DFT results

P63/mmc YSF(10-10) on Pm-3m BaSnO3(110), fit 2
functional: r2SCAN+rVV10 with HSE06 band edges
valence offset (film less substrate): 1.31 eV
conduction offset (film less substrate): 2.26 eV

AlP(110) [F$\bar{4}$3m]/BaO(100) [Fm$\bar{3}$m], fit 2
functional: r2SCAN+rVV10 with HSE06 band edges
valence offset (film less substrate): 0.590 eV
conduction offset (film less substrate): -0.372 eV

CdTe(110) [F$\bar{4}$3m]/HfGeO$_{4}$(112) [I4$_{1}$/a], fit 4
functional: r2SCAN+rVV10 with HSE06 band edges
valence offset (film less substrate): 2.74 eV
conduction offset (film less substrate): -2.21 eV

BaTe$_{3}$(001) [P$\bar{4}$2$_{1}$m]/Cu$_{2}$ZnSnS$_{4}$(001) [I$\bar{4}$]
functional: r2SCAN+rVV10 with HSE06 band edges
valence offset (film less substrate): -0.306 eV
conduction offset (film less substrate): -0.253 eV